Computed values

When SrCa4Pd intermetallic (Immm) is calculated with DFT-r2SCAN, the electrons per atom (filled shells, Pd 4d) is 9.7 and the band centre from the Fermi level (filled shells, Pd 4d) is -3.04 eV.
When PuH2Cl6 (C2/c) is calculated with r2SCAN+rVV10, the electrons per atom (filled shells, Pu 6d) is 2.2, the electrons per atom (filled shells, Pu 5f) is 4.9, the band centre from the valence band top (filled shells, Pu 5f) is -1.15 eV, the electrons per atom (filled shells, H 1s) is 0.4, the band centre from the valence band top (filled shells, H 1s) is -4.84 eV and the electrons per atom (filled shells, Cl 3p) is 5.3.
When Mg3Ag6Zn intermetallic (P2_1/m) is calculated with DFT-r2SCAN, the mean Bader charge (Mg) is 1.56 e, the mean Bader charge (Ag) is -0.81 e and the mean Bader charge (Zn) is 0.19 e.
When YMgPd6 intermetallic (P4/mmm) is calculated with DFT-r2SCAN, the wavelength (dip in reflectance) is 610 nm and the reflectance (dip in reflectance) is 45 %.